Calculations on a surface Ru atom (bonded to 9 Ru, and to 2 C of the adsorbate; 0.1 Å above the adsorbate-free surface's top heavy atom; one of 3 alike) beside intact adsorbed benzaldehyde on clean (0001) surface of ruthenium (adsorbed at an areal density of 0.99/nm²) with r2SCAN+rVV10 yield a shortest bond length Ru-Ru of 2.63 Å, a longest bond length Ru-Ru of 2.82 Å, a shortest bond length Ru-C (to the adsorbate) of 2.22 Å and a longest bond length Ru-C (to the adsorbate) of 2.32 Å.